Task: estimate the r2SCAN meta-GGA result for Zn3Cu9Ca2 in C222, No. 21.
Answer: ε″ (interband, 3 eV) 7.8 and ε″ (interband, 5 eV) 4.8

Q: What does r2SCAN meta-GGA give for CuPd2Hf3 in P4/mmm, No. 123?
A: The formation energy per atom is -0.43 eV atom⁻¹.